First-principles data

Within r2SCAN meta-GGA, a suspended 0.59 nm diameter [110]-oriented nanowire of cubic rhodium silicide [P213, no. 198] (Rh7Si7 per period, 14 atoms in total) (remark: not checked against measurements) is found to have a per-atom excess energy E_exc vs. bulk (0 K) of 1.151 eV/atom and a (E − E_bulk)/A at 0 K (A the nominal surface area) of 2.11 J m-2. Within transition-state theory on HSE06-D3(BJ)//r2SCAN+rVV10, the reaction [C6H5N]H* + Hf(NMe2)4 → [C6H5N]Hf(NMe2)3* + HNMe2 (Hf(NMe2)4 = tetrakis(dimethylamido)hafnium) at a full inhibitor layer of aniline (bound by aniline + OH* → C6H6N* + H2O; 2.7 per nm²) on a-TiO2 with a surface OH coverage of 4.1 per nm² (1.46 nm² periodic slab, gas held at 10 Pa) (remark: not checked against measurements; one patch of a glass that a learned potential made; with estimated vibrations) is found to have a lg(k/s⁻¹) for the reaction starting from the adsorbed state, 250 °C of -4.1. Within HSE06 on r2SCAN geometries, an O atom (bonded to 3 In; to 2 In and 1 Zn without the defect; 2.65 Å from the defect) at interstitial H (charge -1; as H on metal; nearest metals Zn at 1.6 Å, Zn at 1.7 Å, In at 2.6 Å, In at 2.7 Å and In at 3.5 Å) in amorphous In-Ga-Zn oxide (In:Ga:Zn = 3:1:1) (remark: such values missed their lab check; a learned potential made the glass; usually not the lowest form at this charge; includes a lasting rearrangement of the glass) is found to have a ¹⁷O C_Q of 5.46 MHz. Within optB88-vdW//r2SCAN+rVV10, (cyclopentadienyl)tris(dimethylamido)hafnium adsorbed on a full inhibitor layer of CF3COOH (bound by CF3COOH → C2O2F3* + ½ H2; 6.3 per nm²), less one molecule per cell, on clean Ru(0001) surface (1.57 nm² periodic slab model) (remark: not checked against measurements; the adsorbed precursor is ionized, so this holds only at about one per cell) is found to have a ΔE_ads for the molecularly adsorbed state (negative = stable) of -1.15 eV. Pca2₁ HfO2 with Sc on 9.38% and P on 9.38% of the cation sites (stress-free, Hf26Sc3P3O64 SQS supercell, one configuration) was studied in GGA-PBEsol (remark: not checked against measurements), where its bulk modulus (Voigt–Reuss–Hill average) equals 160 GPa and its shear modulus G (VRH) equals 77 GPa. Within HSE06 on r2SCAN geometries, Al substituting for Ga at an extrinsic stacking fault (ESF) on (0001) in hexagonal gallium nitride [P63mc, no. 186] (charge state 0) (remark: not checked against measurements) is found to have an E_seg at the site nearest the fault plane, negative for binding of 0.019 eV and an E_seg at the most stable site near the fault, negative for binding of 0.002 eV. Ni(CH3CH(CH2)CH3)Cl adsorbed on Al/Ni-terminated NiAl(110) was studied in rev-vdW-DF2, where its nearest surface Al distance from adsorbate Ni equals 2.39 Å, its shortest adsorbate-surface Ni-Ni bond length equals 2.49 Å, its nearest surface Al distance from adsorbate C equals 2.35 Å, its nearest surface Al distance from adsorbate Cl equals 2.34 Å, its internal Ni-C bond length of the adsorbate equals 1.94 Å and its C–C bond length in the adsorbate equals 1.53 Å. Within r2SCAN+rVV10, La-doped wurtzite GaN with La on 33.3% of cation sites (σ = 0, monodomain, single SQS configuration, Ga32La16N48) (remark: this method missed its lab check) is found to have a d33 of 13.3 pm/V, a d31 of -8.6 pm/V, a d15 of -22.5 pm/V and a film piezoelectric modulus d33,f under substrate clamping, along c of 4.95 pm/V. A C atom (bonded to 2 H, O and C) of intact adsorbed EtOH on clean Rh(111) surface (adsorbate coverage of 1.01 per nm²) was studied in r2SCAN ΔSCF on r2SCAN+rVV10 geometries, where its C 1s core-electron binding energy (CEBE) from E_F on a scale anchored to one measured line equals 286.22 eV. an extra Cu atom in amorphous Ge2As3Se5 (charge +1, mean over cells) was studied in r2SCAN meta-GGA (remark: not checked against measurements; a learned potential made the glass; the guest binds to a flaw of the glass in some cells), where its migration energy barrier to a distance of 10 Å, referenced to the lowest site equals 0.93 eV. An O atom (bonded to 1 Ga and 2 Zn at 1.86 to 1.98 Å) in amorphous Ga-Zn oxide (Ga:Zn = 1:1) (defect-free, quenched sample 2) was studied in r2SCAN meta-GGA (remark: such values missed their lab check; a learned potential made the glass), where its ¹⁷O C_Q equals 5.30 MHz and its EFG asymmetry parameter η equals 0.12. InAs (F-43m) with a substitutional oxygen concentration of 1.1×10²¹ cm⁻³ (6.25% of the arsenic sublattice) (neutral impurity under periodic boundary conditions, site-symmetry group -43m, cell constrained to the undoped r2SCAN+rVV10 lattice) was studied in r2SCAN meta-GGA (remark: not checked against measurements), where its ⟨d_NN⟩ around O equals 2.318 Å, its O offset from the regular lattice position equals 0.00 Å and its average nearest-neighbor distance of the replaced atom in the undoped crystal equals 2.634 Å. The reaction Hf(NMe2)4 → C8H23HfN4* + H* (by C-H scission; Hf(NMe2)4 = tetrakis(dimethylamido)hafnium) at a full inhibitor layer of hexamethyldisilazane (bound by SiMe3(NHSiMe3) → Si2C6H18N* + ½ H2; 2.0 per nm²), less one molecule per cell, on clean W(110) surface (1.48 nm² periodic slab model) was studied in rev-vdW-DF2//r2SCAN+rVV10 (remark: not checked against measurements; other bonds change too), where its transition-state energy referenced to the reactants at infinite separation equals -0.78 eV, its shift of the transition-state energy by the inhibitor, inhibited less uninhibited surface, each at its best site equals 2.25 eV and its reaction energy to the adsorbed products, relative to the separated reactants equals -1.93 eV. Within HSE06 hybrid DFT, Pd interstitial within a freestanding 2H-WSe2 monolayer (remark: the same atoms are lower as another defect; such sites, shapes and spins missed their lab check) is found to have an overall spin moment when the charge is +2 of 0.0 μB, a d_NN(Pd–Se), q = +2 of 2.38 Å, a Bader (QTAIM) charge of the Pd atom, q = +2 of -0.19 e, an overall spin moment when the charge is +1 of 1 μB, a d_NN(Pd–Se), q = +1 of 2.38 Å and a Bader (QTAIM) charge of the Pd atom, q = +1 of -0.17 e. initially bare monoclinic HfO2(-111), after adsorbing 10.7 HF per nm² (1.31 nm² cell) was studied in r2SCAN+rVV10 (remark: a rebuilt layer, which a real surface needn't reach), where its E_vac(modified) − E_vac(unmodified), each relative to the potential deep in the slab equals 0.52 eV. CH2* → CH* + H* on the Ni/Si-terminated NiSi(010) surface (lattice parameters b < a < c) was studied in rev-vdW-DF2, where its TS C···H distance (bond cleavage) equals 1.73 Å, its TS imaginary mode frequency with a frozen slab (absolute value) equals 946 cm^-1, its total net Bader charge of the adsorbed species in the TS geometry equals -1.47 e and its ΔE_ZPE‡ for the forward reaction equals -0.14 eV. Within r2SCAN meta-GGA, a Zn atom (bonded to 5 O at 1.99 to 2.09 Å) in amorphous In-Ga-Zn-O (In:Ga:Zn = 10:1:1) (pristine structure from quench run 4) (remark: such values missed their lab check; a learned potential made the glass) is found to have a ⁶⁷Zn quadrupole coupling constant (C_Q) of 20.4 MHz and an EFG asymmetry parameter η of 0.61. The initial uptake of tricarbonyl(trimethylenemethane)ruthenium after the inhibitor butylphosphonic acid (100 Pa; a layer with a one-molecule gap in each cell wherever it stays) on Ru(0001) (clean) vs. a-HfO2 (6.7 OH nm⁻²) (precursor pressure at the surface 10 Pa) was studied in transition-state theory on rev-vdW-DF2//r2SCAN+rVV10 (no better than guessing on published processes) (remark: this method missed its lab check on sticking probabilities; first steps on ideal surfaces, not a film's selectivity; one patch of a glass that a learned potential made; the limits are for a further step that takes 1 s or no time; this approach missed its lab check on selectivity; uptake on HfO2 may be too high; uptake on Ru(0001) is rough), where its lower limit of log_10[R_uptake(Ru(0001))/R_uptake(HfO2)] at 150 °C equals -17.3, its lower limit of log_10[R_uptake(Ru(0001))/R_uptake(HfO2)] at 250 °C equals -13.9, its upper limit of the common logarithm of the uptake rate on Ru(0001) divided by that on HfO2, 150 °C equals -13.4 and its upper limit of the common logarithm of the uptake rate on Ru(0001) divided by that on HfO2, 250 °C equals -8.6. A Zn atom (bonded to 4 O; 3.64 Å from the defect) at an O vacancy holding one H (charge -1; as H on metal; the missing O was bonded to 4 Zn; nearest metals Zn at 1.3 Å, Zn at 1.7 Å, Zn at 1.7 Å, Zn at 2.8 Å and In at 3.3 Å) in amorphous In-Zn-O with In:Zn = 1:3 was studied in r2SCAN meta-GGA (remark: such values missed their lab check; a learned potential made the glass; it may ionize in a larger cell; metals trap two of the electrons, and in HSE06 such forms are almost never as stable as charge +1; includes a lasting rearrangement of the glass), where its ⁶⁷Zn quadrupole coupling constant (C_Q) equals 28.0 MHz and its EFG asymmetry parameter η equals 0.73. Within r2SCAN+rVV10, the etch step (*O)3SiF + HCl(g) + H2O(g) → (*O)2SiClF + *OH + H2O(g) (HCl breaking the Si-O back bond, with H2O as the proton's relay) on a-SiO2 surface with OH coverage of 4.1 nm⁻² (Si site, starting coordination 1 F (1.58 Å) + 3 O (1.60, 1.61, 1.63 Å), rupture of the 1.63 Å bond, lateral cell area 1.45 nm²) (remark: not checked against measurements; one patch of a glass that a learned potential made; one site of one small amorphous model; the reference surface relaxed to a lower form; the surface is metastable, as it has a lower form) is found to have a total binding energy of the two coadsorbed reactants relative to the free molecules and surface (negative if bound) of -1.08 eV, a reaction energy ΔE_r (free reactants → free products) of -0.70 eV, an overall reaction energy at the best site identified (reactants and products both separated) of -0.75 eV, a ΔE_rxn from isolated reactants to adsorbed products (before desorption) of -1.54 eV and an energy required to desorb the volatile reaction product of 0.84 eV. Within HSE06 on r2SCAN geometries, interstitial Ni in a-SiCN:H with 39 at.% H (defect charge +3, E_F at mid-gap, mean over cells (lowest-energy site in each)) (remark: not checked against measurements; the glass is a bond-switching model; charge or spin leaves the guest in some cells; an electronic state is unsure; the glass settled further in some cells; this method may prefer other sites) is found to have a solution energy relative to a free Ni atom of 2.97 eV. Within r2SCAN-D4//ωB97X-D3(BJ), the gas-phase dissociative ionization e⁻ + GeF2(NH2) → GeF(NH2) + F⁺ + 2 e⁻ (remark: not checked against measurements) is found to have a minimum energy thermochemically required for the reaction at 0 K of 20.85 eV. Within DD-RSH-CAM, W substituting for Ca in cubic calcium fluoride is found to have a minimum W–F interatomic distance in charge state +1 of 2.08 Å, an off-center displacement of W (charge state +1) of 0.00 Å, a minimum W–F interatomic distance in charge state 0 of 2.28 Å and an off-center displacement of W (charge state 0) of 0.01 Å. Within binary-encounter-Bethe (BEB) theory on Hartree-Fock orbitals with an ωB97M-V threshold, gaseous VBr3 (name: vanadium tribromide) (remark: not checked against measurements; its ionization threshold is unsure; Hartree-Fock's electronic state may differ from DFT's) is found to have a total ionisation cross section σ_ion for 10 eV electrons of 0.0535 Å², a total ionisation cross section σ_ion for 12 eV electrons of 0.354 Å², a total ionisation cross section σ_ion for 15 eV electrons of 2.65 Å², a total ionisation cross section σ_ion for 20 eV electrons of 6.51 Å², a total ionisation cross section σ_ion for 30 eV electrons of 10.9 Å² and a total ionisation cross section σ_ion for 50 eV electrons of 14.0 Å².